Task: estimate the DFT (PBEsol) result for w-AlN:(Si,C) with Si substituting 2.08% of cations and C substituting 2.08% of anions (zero pressure, one Al₄₇SiCN₄₇ SQS, single-domain state) (remark: the same calculation in r2SCAN+rVV10 missed its lab check).
Answer: piezoelectric constant d33 6.0 pm/V, piezoelectric constant d31 -2.5 pm/V, piezoelectric constant d15 -3.0 pm/V and piezoelectric constant d33,f of a clamped film (along c) 4.48 pm/V

Task: estimate the B2GP-PLYP-D3(BJ)//ωB97X-D3(BJ) result for the gas-phase ion-pair formation e⁻ + Si(NMe2)2(OiPr) → Si(NMe2)(OiPr)⁺ + NMe2⁻ + e⁻ (remark: not checked against measurements).
Answer: thermochemical threshold energy at 0 K 9.19 eV

Task: estimate the ωB97X-D3(BJ) result for gaseous B(tBu)Cl2 (name: (tert-butyl)dichloroborane).
Answer: zero-point energy 3.515 eV

Task: estimate the r2SCAN meta-GGA result for tetragonal (P42/nmc) ZrO₂ doped with 12.5 at.% Si (cation basis) (0 GPa, Zr₂₈Si₄O₆₄ quasirandom supercell, single configuration) (remark: the same calculation in r2SCAN+rVV10 missed its lab check; the tetragonal cell is distorted, and is tetragonal only on average).
Answer: mean static permittivity (at fixed strain) 28.5, lowest principal static permittivity (at fixed strain) 18.9, middle principal static permittivity (at fixed strain) 32.4 and highest principal static permittivity (at fixed strain) 34.3